First-principles data

MgNi2Sb (Fm-3m) / DFT (PBE) / calculated energy gap 0.0 eV
ZrPS (P4/nmm), no spin / r2SCAN meta-GGA / bulk modulus K 124 GPa
YRhIrSi2 (P4/nmm) / r2SCAN meta-GGA / density 8.95 g cm⁻³ / energy above the lowest-energy combination of other phases 7 meV/atom / crystal binding energy relative to isolated atoms 6.39 eV per atom / electronic density of states at the Fermi level N(E<sub>F</sub>) 0.40 per eV per atom
hexagonal GdLiSi (P-62m) / DFT (PBE) / average volume per atom 21 Å3/atom
trigonal GaVTiC (P-3m1) / r2SCAN meta-GGA / bulk modulus K 169 GPa
tetragonal phosphoryl nitride (P4<sub>1</sub>) / r2SCAN meta-GGA / density 2.75 g cm⁻³ / energy above the lowest-energy combination of other phases 15 meV/atom / crystal binding energy relative to isolated atoms 4.94 eV per atom
orthorhombic BaAlO<sub>4</sub>B (P2<sub>1</sub>2<sub>1</sub>2<sub>1</sub>) / r2SCAN meta-GGA / ΔH<sub>f</sub> -3.1 eV per atom
rhombohedral MoCsI<sub>4</sub> (R3m) / r²SCAN+rVV10 / maximum local magnetic moment 2.32 μB / magnetization 0.14 T
trigonal thallous tungstate (P-3m1) / r²SCAN+rVV10 / density 8.11 g cm⁻³ / energy above the lowest-energy combination of other phases 12 meV/atom / crystal binding energy relative to isolated atoms 5.25 eV per atom [observed: Tl2WO4 (hexagonal): density = 7.854 g/cm³]
trigonal ZrMg<sub>2</sub>Br<sub>6</sub> (P3m1) / DD-r²SCANH with spin-orbit coupling / calculated energy gap 2.0 eV
hexagonal ScY<sub>2</sub>B<sub>6</sub> (P6/mmm) / DFT (PBE) / ΔH<sub>f</sub> -0.6 eV per atom
hexagonal BeZr<sub>2</sub>C<sub>2</sub> (P6<sub>3</sub>/mmc) / r2SCAN meta-GGA / ΔH<sub>f</sub> -0.8 eV per atom
Br3FeK (#62) / r²SCAN+U / calculated minimum direct energy gap 3.34 eV
cubic Pt<sub>4</sub>Mn<sub>3</sub>CaO<sub>12</sub> (Im-3) / r2SCAN meta-GGA (remark: the magnetic order is undecided) / net magnetic moment μ 0.7 μB/atom
triclinic LuNd<sub>4</sub>Li<sub>5</sub>Se<sub>2</sub>S<sub>8</sub>(212) (P-1) / r2SCAN meta-GGA / specific surface energy 0.5 J m-2
Ba3Tm2S6 (R-3c) / DD-RSH-CAM (remark: 4f levels left out) / calculated DD-RSH-CAM minimum direct gap minus fundamental gap 0.09 eV